Calculated properties

| crystal | space group | case | theory | volume per atom [A^3/atom] |
|---|---|---|---|---|
| SrCaMgPAs | Cmc21 | - | PBEsol | 25.2 |
| K3In2I5 (potassium indium iodide) | C2/m | - | r2SCAN | 44.0 |
| KMg4SbBi2 | P4/mmm | +1.6% uniaxial strain along [001] | HSE06 | 31.9 |
| La-Ti-Pd-Ir compound LaTi2PdIr | I4mm | - | r2SCAN | 20.4 |
| Ca-Sc-Pt-Al compound CaScPt2Al | I-4m2 | - | PET-OMAD-S (machine-learned potential) | 20.0 |
| Sn2CGe | P-4m2 | - | PET-OMat-S (machine-learned potential) | 22.5 |
| SbNS2F6 | C2/m | at 2 GPa | HSE06+D3(BJ) | 15.3 |
| Ta-W-Mo compound TaW3Mo4 | Pmmm | -1.5% biaxial strain in the (100) plane | EAM (force field) | 15.8 |